DFT results

| compound | space group | case | functional | remark | result | experimental value |
|---|---|---|---|---|---|---|
| LiPbRhZr | F-43m, No. 216 | (110) surface plane, 9.2 Å thick layer | r2SCAN+SOC | - | ionization energy 3.05 eV | - |
| MgZnSe2 | Cm | neutral Se vacancy (site 2 of 8), 32-atom cell, from the pure elements | DFT-LDA | doubtful: it includes the strain energy of another functional's geometry | formation energy 3.85 eV | - |
| Mg3ZnSeS2Te | Pmm2 | - | HSE06 hybrid DFT | - | calculated band gap 2.27 eV | - |
| AgNi2Si | P4/mmm, No. 123 | (110) surface plane, 9.7 Å thick layer | DFT-LDA | - | density of states within about 0.2 eV of the Fermi level 0.406 states/eV per atom | - |
| F6MnTi | Fm-3m, No. 225 | - | DFT (PBEsol) | - | volume 15.4 Å³/atom | - |
| In2MnO6Sn | R-3, No. 148 | neutral F(i), calculated in a cell of 30 atoms | PBEsol+DMFT | not the ground state | largest lasting moment of a d shell in the paramagnet 4.876 μB; largest instantaneous moment of a d shell 4.888 μB | - |
| CuSiZr | Pnma, No. 62 | (001) surface plane, 3.6 Å thick layer | DFT (PBEsol) | - | calculated band gap 0.00 eV | - |
| Au3Bi2In2 | C2/m, No. 12 | (110) surface plane, 12.2 Å thick layer | optB88-vdW | doubtful: it includes the strain energy of another functional's geometry | surface energy 0.64 J/m2 | - |
| Pd6SiZn | I4/mmm, No. 139 | - | HSE06 hybrid DFT | - | calculated band gap 0.00 eV | - |
| GaIr2Ni | Fm-3m, No. 225 | - | OFR2 | - | density of states within about 0.4 eV of the Fermi level 0.824 states/eV per atom; spin polarisation near the Fermi level -32.43 %; largest spin moment on one atom 0.923 μB | - |
| rock-salt GaP | Fm-3m, No. 225 | (001) surface plane, 7.6 Å thick layer | PBEsol+D3(BJ) | doubtful: it includes the strain energy of another functional's geometry | surface energy 1.00 J/m2 | GaP (F-43m): surface energy = 2.6 J/m² (single crystal, (100) face, indentation bend fracture) |
| HMgNa3O8P2 | P-1, No. 2 | - | HSEsol | - | calculated widest gap near the Fermi level 6.911 eV; calculated gap between filled and empty levels 6.911 eV | - |
| beta-MgMoO4 | C2/m | Au substituting for Mg (site 2 of 2), 1 in 4 | DFT-LDA | doubtful: it includes the strain energy of another functional's geometry | substitution energy 8.02 eV | - |
| Pt3S2Se3Te | P3m1, No. 156 | - | optB88-vdW | doubtful | density of states within about 0.4 eV of the Fermi level 0.245 states/eV per atom | - |
| AsNZr2 | - | (110)-oriented film, around 8 Å thick, {100} surface in the parent cubic setting, substitutional P on the outermost As sites | AM05 | doubtful | density of states within about 0.2 eV of the Fermi level 0.464 states/eV per atom | - |
| AgRuSn4 | Fmmm, No. 69 | neutral Ru(i), calculated in a cell of 24 atoms | vdW-DF2 | - | density of states within about 0.4 eV of the Fermi level 0.377 states/eV per atom | - |
| SnTe4Y2 | P-1, No. 2 | Bi(Sn), 1/5 substitution | r2SCAN meta-GGA | doubtful | substitution energy 0.72 eV | - |
| Ga2O4Sn | Ama2, No. 40 | neutral He(i), calculated in a cell of 42 atoms | PBE0 | - | calculated widest gap near the Fermi level 4.801 eV; calculated gap between filled and empty levels 4.801 eV | - |
| Ag2Cu | P4/nmm, No. 129 | (110) surface plane, 8.0 Å thick layer | HSE06 hybrid DFT | - | calculated band gap 0.00 eV | - |
| Al6AsP3Sb2 | P3m1, No. 156 | neutral P(As), 48-atom cell, chemical potentials of the pure elements | TPSS | doubtful: it includes the strain energy of another functional's geometry | formation energy -0.27 eV | - |
| Mg4Zn3CdS8 | P1 | - | DFT (PBEsol) | - | formation energy -1.08 eV/atom | - |
| AlCaF6In | P312, No. 149 | neutral Cu(i), calculated in a cell of 27 atoms | HSE06 hybrid DFT | - | largest shift of a host atom 0.358 Å | - |
| AlMn8Ti3 | P3m1, No. 156 | neutral V(Ti) (next to 1 Al, 12 Mn and 3 Ti), 36-atom cell, chemical potentials of the pure elements | r2SCAN meta-GGA | doubtful: a missing or small moment may come from starting with too little spin, or none | formation energy 4.33 eV | - |
| Ti2TaRu6Al3 | P-3m1 | - | r2SCAN meta-GGA | - | formation energy -0.84 eV/atom | - |